crystal & space group & case & functional & remark & result \\
\hline
NbFeB3 & Cmcm & - & r²SCAN with spin–orbit coupling & - & orbital moments (spins along [1 0.16 0], Nb) -0.001 μB; orbital moments (spins along [1 0.16 0], Fe) 0.039 μB; orbital moments (spins along c, Nb) 0.003 μB \\
a-SiO2 with a CrSr metal gate & - & - & r2SCAN & a learned potential made the glass; the effective work function missed its lab check & unrelaxed work of separation 2.378 J/m² \\
TaPtS5 & Cmcm & electrons & r²SCAN with spin–orbit coupling & The undoped crystal's own electrons and holes change the coefficient by 10 μV/K or more up to 10²⁰ per cm³ at 300 K, up to 10²⁰ at 600 K and up to 10²¹ at 900 K, and the second set's often at heavier doping and lower temperature too. Those values, of which some even have their sign reversed, hang on the overlap, and on giving electrons and holes the same relaxation time. r2SCAN can close a real gap. HSE06 gives these bands no gap & Seebeck coefficient at 300 K (doping 1e+20 per cm³) 4 μV/K \\
BaSrPtAu & P3m1 & 197Au Mössbauer spectrum & r2SCAN & - & quadrupole splitting (Au) -5.14 mm/s; field gradient Vzz (Au) -48.5 ×10²¹ V/m²; field gradient's asymmetry (Au) 0.00 \\
Ag2FeF6 & C2/m & - & r2SCAN & - & spin wave stiffness 199 meV Å²; exchange stiffness 2.6 pJ/m \\
Ca5ZnO6 & C2/m & native O interstitial (O_{i}), under the most favorable growth conditions for the defect & r²SCAN with HSE06 band edges & - & formation energy with Fermi level at valence band top (charge +1) 0.74 eV \\
CaGe2O5 & P-1 & Cl atom occupying an O lattice site (Cl_{O}), 2i site at (0.38, 0.23, 0.07), under the growth conditions most favorable for the defect & r²SCAN with HSE06 band edges & - & formation energy with Fermi level at valence band top (charge +1) -0.85 eV \\
Ba3W2O9 & R-3c & Y atom occupying a Ba lattice site (Y_{Ba}), under the most favorable growth conditions for the defect & r²SCAN with HSE06 band edges & further charges may be stable & formation energy with Fermi level at valence band top (charge +1) -0.84 eV; formation energy with Fermi level at valence band top (charge 0) 3.28 eV; formation energy with Fermi level at valence band top (charge -1) 7.24 eV \\
Hf4NiCuP2 & Pm & - & r2SCAN & - & energy above hull 4 meV/atom \\
non-crystalline Se0.79As0.11Sb0.1 & - & - & r²SCAN with HSE06's shift & - & computed Tauc gap 1.561 eV; refractive index at 1550 nm 2.737 \\
Na2CuAuBr6 & P1 & - & r²SCAN+rVV10 & - & quadrupole coupling size (Au) 35.9 MHz; highest NQR line (Au) 19.8 MHz \\
IrPd2Al3 & P4/mmm & 193Ir Mössbauer spectrum & r2SCAN & - & quadrupole splitting (Ir) 0.50 mm/s; field gradient Vzz (Ir) 3.24 ×10²¹ V/m²; field gradient's asymmetry (Ir) 0.00 \\